Calculated properties

At the PBE+D3(BJ) level, Nb1 S2 Se2 W1 (P3m1, trigonal) (+3% (0001) biaxial strain, out-of-plane dimension fixed) shows a DOS within ~0.2 eV of E_F of 0.496 states/eV per atom, a ΔE vs. the undeformed cell of 23.78 meV atom⁻¹ and a half-trace of the in-plane stress tensor (compression negative) of 6.448 GPa.